According to HSE06, H$_{6}$NiPb (R$\bar{3}$m) has a volume of 9.1 Å³/atom.